Simulation summary

HSE06 gives a nearest-neighbor P_Si–V_Si pair in 4H-carborundum (4H polytype, charge -1, spin 1, on the hexagonal site of Si and the quasi-cubic site of Si, about Cs symmetry, nucleus: C with 3 Si at 1.82 Å, 3.32 Å from the atom with the most spin) a ¹³C Fermi contact term a of 62.1 MHz, an anisotropic ¹³C HFC A_aniso (A∥ = A_iso + 2A_aniso) of 19.1 MHz, a net unpaired spin inside the atomic Voronoi polyhedron of 0.439 electrons, a s-projected spin magnetization within the atom's PAW sphere of 0.024 electrons and a local p-channel spin population (PAW-sphere projection) of 0.220 electrons.
DD-PBE0 on HSE06 geometries predicts that Mg on C's site in C (Fd-3m) (charge -1, spin 1/2, about C3v symmetry, nucleus: C with 3 C at 1.48 to 1.49 Å and 1 Mg at 1.83 Å, 3.03 Å from the atom with the most spin, mean of 3 alike) has a ¹³C Fermi contact term a of 6.12 MHz, an anisotropic ¹³C HFC A_aniso (A∥ = A_iso + 2A_aniso) of 5.93 MHz and a net unpaired spin inside the atomic Voronoi polyhedron of 0.044 electrons.